Q: What does DFT (PBEsol) give for the band of the antisymmetric N-C stretch of CH3 bonded to N (mixed with the skeletal bend at Si bonded to N and three Si; rock of CH3 bonded to N; one mode per cell) at the reacting site after the step SiMe3(NMe2) → SiMe3* + NMe2* on clean silicon (100) surface with p(2×2) dimer buckling (1.2 nm² cell) (remark: the product may have lower forms)?
A: The mean bond distance of the stretching bonds is 1.445 angstrom.

Q: What does r2SCAN+rVV10 give for the band of the O-H stretch of OH bonded to Si (one mode per cell) at the reacting site after the step O-H* + O-MoCl4* → (O)2MoCl3* + HCl (earlier: MoCl5 binds at O-H and loses Cl as HCl) on amorphous SiO$_2$ slab bearing 4.1 OH per square nanometer of surface (1.5 nm² cell) (remark: one small patch, and a learned potential made the glass; the product may have lower forms)?
A: The mean bond distance of the stretching bonds is 0.961 angstrom and the Cartesian spring constant between the bonded atoms along the internuclear axis is 50.0 eV/Å².